First-principles data

## amorphous Ga-Zn-O with Ga:Zn = 1:2, O atom (bonded to 1 Ga and 3 Zn; 2.91 Å from the defect) at an O vacancy holding one H (charge +1; as H on metal; the missing O was bonded to 1 Ga and 3 Zn; nearest metals Zn at 1.8 Å, Zn at 1.9 Å, Zn at 2.8 Å, Ga at 3.0 Å and Zn at 3.2 Å)
HSE06 on r2SCAN geometries results
remark: such values missed their lab check; a learned potential made the glass; includes a lasting rearrangement of the glass; the sign means little, as η is near 1
¹⁷O quadrupole coupling constant (C_Q): -3.59 MHz

## amorphous In-Ga oxide (In:Ga = 1:1), O atom (bonded to 1 In and 2 Ga; 2.73 Å from the defect) at an O vacancy (charge 0; the missing O was bonded to 3 In and 1 Ga; nearest metals In at 1.7 Å, Ga at 1.8 Å, In at 2.2 Å, In at 2.6 Å and Ga at 3.0 Å)
LAK on r2SCAN geometries results
remark: such values missed their lab check; a learned potential made the glass
¹⁷O quadrupole coupling constant (C_Q): 5.52 MHz

## amorphous oxide with a metal composition of In:Ga:Zn = 2:3:1, O atom (bonded to 1 In and 2 Ga; 4.00 Å from the defect) at an O vacancy holding one H (charge +1; as H on metal; the missing O was bonded to 1 In, 1 Ga and 1 Zn; nearest metals In at 1.7 Å, Zn at 2.1 Å, Ga at 2.4 Å, In at 3.2 Å and In at 3.4 Å)
HSE06 on r2SCAN geometries results
remark: such values missed their lab check; a learned potential made the glass; includes a lasting rearrangement of the glass
¹⁷O quadrupole coupling constant (C_Q): 4.45 MHz

## amorphous oxide with a metal composition of In:Ga:Zn = 1:1:4, O atom (bonded to 1 In and 3 Zn; 2.98 Å from the defect) at an O vacancy (charge 0; the missing O was bonded to 1 In and 3 Zn; nearest metals Zn at 1.5 Å, Zn at 1.6 Å, Zn at 1.6 Å, In at 2.4 Å and Zn at 3.6 Å)
LAK on r2SCAN geometries results
remark: such values missed their lab check; a learned potential made the glass
¹⁷O quadrupole coupling constant (C_Q): -3.02 MHz